Simulation summary

Q: What does DFT-r2SCAN give for LaBeGe(10-12) surface [No. 194] (remark: on (10−12), next to Be and La)?
A: The energy of CH4's fragments side by side in r2SCAN is -0.75 eV.

Q: What does DFT-r2SCAN give for the (10-10) surface of Y6Zr3NbSn6 [P312] (remark: on the Y side of (10−10), next to Y and Zr)?
A: The energy of CH4's fragments side by side in r2SCAN is -0.84 eV.

Task: estimate the DFT-r2SCAN result for the (001) surface of SrHfN2 [P4/nmm] (remark: on (001), C next to Sr, H to N).
Answer: energy of CH4's fragments side by side in r2SCAN 0.05 eV

Task: estimate the DFT-r2SCAN result for the (0001) surface of Sc5Ru3 [P63/mcm] (remark: on (0001), next to Ru and Sc).
Answer: energy of CH4's fragments side by side in r2SCAN -0.81 eV

Q: What does DFT-r2SCAN give for Ti2Pd2In(201) surface [No. 127] (remark: on (201), nearest to Pd and Ti)?
A: The energy of CH4's fragments side by side in r2SCAN is -0.26 eV.

Q: What does DFT-r2SCAN give for Ru3OsGeSi3(100) surface [No. 4] (remark: on (100), nearest to Os)?
A: The energy of CH4's fragments side by side in r2SCAN is -0.08 eV.

Q: What does DFT-r2SCAN give for the (001) surface of DyCo2B2 [I4/mmm] (remark: on (001), nearest to B and Dy)?
A: The energy of CH4's fragments side by side in r2SCAN is -0.49 eV.

Q: What does DFT-r2SCAN give for the (112) surface of SrCa2SiO5 [P-4c2] (remark: on (112), C next to Ca, H to O)?
A: The energy of CH4's fragments side by side in r2SCAN is 0.47 eV.

Task: estimate the DFT-r2SCAN result for the (100) surface of PdSe [P42/mbc] (remark: on (100), next to Pd).
Answer: energy of CH4's fragments side by side in r2SCAN 0.91 eV

Task: estimate the DFT-r2SCAN result for the (010) surface of Y2ScNi [Pnma] (remark: on (010), C next to Y, H to Sc and Y).
Answer: energy of CH4's fragments side by side in r2SCAN -1.39 eV

Task: estimate the DFT-r2SCAN result for Y5Ru3(001) surface [No. 140] (remark: on (001), next to Ru and Y).
Answer: energy of CH4's fragments side by side in r2SCAN -0.91 eV

Task: estimate the DFT-r2SCAN result for ScCu4Ag(111) surface [No. 216] (remark: on the Cu side of (111), next to Cu).
Answer: energy of CH4's fragments side by side in r2SCAN 0.51 eV

Q: What does DFT-r2SCAN give for ScRhZrRuTe2(11-20) surface [No. 160] (remark: on (11−20), C next to Ru and Zr, H to Ru and Sc)?
A: The energy of CH4's fragments side by side in r2SCAN is -0.51 eV.

Task: estimate the DFT-r2SCAN result for CuZn32Se32(01-12) surface [No. 160] (remark: on the first side of (01−12), C next to Cu, H to Cu and Zn).
Answer: energy of CH4's fragments side by side in r2SCAN 0.25 eV

Task: estimate the DFT-r2SCAN result for the (10-14) surface of HfWC2 [R-3m] (remark: on (10−14), nearest to C and Hf).
Answer: energy of CH4's fragments side by side in r2SCAN 0.37 eV

Task: estimate the DFT-r2SCAN result for ThCr2Si2-type ScCo2Si2(001) surface (remark: on the Sc side of (001), C next to Sc, H to Sc and Si).
Answer: energy of CH4's fragments side by side in r2SCAN 0.49 eV

Q: What does DFT-r2SCAN give for the (0001) surface of Co4Ni4IrCu3 [P-3m1] (remark: on (0001), C next to Ir, H to Cu and Ir)?
A: The energy of CH4's fragments side by side in r2SCAN is 0.01 eV.

Q: What does DFT-r2SCAN give for InSb(110) surface (remark: on (110), C next to In, H to Sb)?
A: The energy of CH4's fragments side by side in r2SCAN is 1.16 eV.

Q: What does DFT-r2SCAN give for YNiGe(011) surface [No. 44] (remark: on the YNi side of (011), next to Ni and Y)?
A: The energy of CH4's fragments side by side in r2SCAN is -0.11 eV.

Task: estimate the DFT-r2SCAN result for LaBe2Ge2(103) surface [No. 139] (remark: on (103), C next to Be, H to Ge and La).
Answer: energy of CH4's fragments side by side in r2SCAN 0.48 eV

Task: estimate the DFT-r2SCAN result for LaOs(10-10) surface [No. 194] (remark: on (10−10), C next to La, H to Os).
Answer: energy of CH4's fragments side by side in r2SCAN -0.31 eV

Q: What does DFT-r2SCAN give for TmIrGa(100) surface [No. 62] (remark: on (100), nearest to Ir and Tm)?
A: The energy of CH4's fragments side by side in r2SCAN is -0.30 eV.

Task: estimate the DFT-r2SCAN result for KW5ReAsTe7(001) surface [No. 1] (remark: on the K side of (001), C next to Re, H to As and Re).
Answer: energy of CH4's fragments side by side in r2SCAN 0.55 eV

Task: estimate the DFT-r2SCAN result for the (010) surface of Sc5Si6 [Cmmm] (remark: on the second side of (010), nearest to Sc).
Answer: energy of CH4's fragments side by side in r2SCAN 0.44 eV

Q: What does DFT-r2SCAN give for Mo16Ru19Ir18Zn27(100) surface [No. 38] (remark: on the first side of (100), next to Ru)?
A: The energy of CH4's fragments side by side in r2SCAN is 0.32 eV.

Task: estimate the DFT-r2SCAN result for La12CoNi9Ir2Al12(10-1) surface [No. 6] (remark: on the La3CoNi2 side of (10−1), next to Co and La).
Answer: energy of CH4's fragments side by side in r2SCAN -0.87 eV

Q: What does DFT-r2SCAN give for ZrOsTe(110) surface [No. 216] (remark: on (110), C next to Os, H to Os and Zr)?
A: The energy of CH4's fragments side by side in r2SCAN is -0.71 eV.

Q: What does DFT-r2SCAN give for the (110) surface of ScZr3Ru4Te4 [P-43m] (remark: on the ScZrRu2Te2 side of (110), C next to Ru and Zr, H to Ru and Sc)?
A: The energy of CH4's fragments side by side in r2SCAN is -0.52 eV.

Q: What does DFT-r2SCAN give for the (100) surface of Ta2Ga5Al [P21] (remark: on (100), C next to Ta, H to Ga and Ta)?
A: The energy of CH4's fragments side by side in r2SCAN is 0.25 eV.

Task: estimate the DFT-r2SCAN result for Sc3Ti2Ge3(0001) surface [No. 193] (remark: on (0001), next to Sc and Ti).
Answer: energy of CH4's fragments side by side in r2SCAN -0.72 eV

Task: estimate the DFT-r2SCAN result for Na17BaMg18RhBi17(001) surface [No. 8] (remark: on the Na8Ba side of (001), C next to Ba, Na and Rh, H to Mg and Rh).
Answer: energy of CH4's fragments side by side in r2SCAN -0.37 eV

Task: estimate the DFT-r2SCAN result for the (100) surface of Sc4Ru2ZnGa [P4/mmm] (remark: on the Sc2RuZn side of (100), next to Ru and Sc).
Answer: energy of CH4's fragments side by side in r2SCAN -1.23 eV